Simulation summary

1. EuGa2Al2 (I4/mmm), neutral Al vacancy, 25-atom cell: PBEsol+SOC DOS within ~0.4 eV of EF 1.047 states/eV per atom, total spin magnetic moment of the cell 34.22 μ_B, largest atomic spin magnetic moment 6.494 μ_B, magnitude of the largest atomic orbital magnetic moment 0.338 μ_B
2. LaFe4Al8 (I4/mmm), neutral Fe vacancy, 26-atom cell: GGA-PBEsol DOS within ~0.4 eV of EF 0.639 states/eV per atom, spin polarization near the Fermi level -27.42 %, total spin magnetic moment of the cell 9.063 μ_B, largest atomic spin magnetic moment 1.629 μ_B
3. Sc5Fe2Cu (Fmmm, No. 69), lithium dopant on a copper site, sublattice concentration 1/4: r2SCAN+rVV10+SOC DOS within ~0.4 eV of EF 1.087 states/eV per atom
4. 6R-TaS2 (R3m, No. 160), antimony dopant on a sulfur site (site 1 of 4), sublattice concentration 1/16: r2SCAN+rVV10 (remark: doubtful: the cells may differ in a second way, such as a distortion that only some of them made, so their differences needn't come from the stated change) DOS within ~0.4 eV of EF 0.491 states/eV per atom
5. Hf3Mn2Ag (P4/mmm, No. 123), gold dopant on a silver site, sublattice concentration 1/4: SCAN DOS within ~0.4 eV of EF 0.594 states/eV per atom
6. full-Heusler Co2FeAl, platinum dopant on a cobalt site, sublattice concentration 1/16: DFT-LDA (remark: doubtful) DOS within ~0.4 eV of EF 0.713 states/eV per atom, spin polarization near the Fermi level -41.87 %
7. Ta7W (P-4m2, No. 115): revTPSS DOS within ~0.4 eV of EF 1.036 states/eV per atom
8. IrIn8O8 (I4/mmm, No. 139): DFT-LDA DOS within ~0.4 eV of EF 0.341 states/eV per atom, largest atomic spin magnetic moment 0.000 μ_B
9. Pt9Zn2In (P4/mmm), neutral Pt vacancy (site 1 of 4), 24-atom cell: HISS DOS within ~0.4 eV of EF 0.573 states/eV per atom
10. Ta4Ir5 (I4/mmm, No. 139): GGA-PBEsol DOS within ~0.4 eV of EF 0.638 states/eV per atom
11. WAl4 (Cm, No. 8), germanium dopant on an aluminum site (site 2 of 7), sublattice concentration 1/24: GGA-PBEsol DOS within ~0.4 eV of EF 0.286 states/eV per atom
12. Pu2Ni2Sn (P4/mbm, No. 127), cobalt dopant on a nickel site, 25% Co substitution: TASK (remark: not the ground state; doubtful) DOS within ~0.4 eV of EF 1.803 states/eV per atom, spin polarization near the Fermi level 79.99 %, total spin magnetic moment of the cell 20.71 μ_B, largest atomic spin magnetic moment 5.568 μ_B